Calculations on TaTiIr10 in Pmmm (-2% biaxial strain in the (001) plane) with r2SCAN meta-GGA yield a longest Ti–X distance (X = first-shell neighbor) of 2.754 angstrom and a strain along the (001) plane normal of 1.762 %.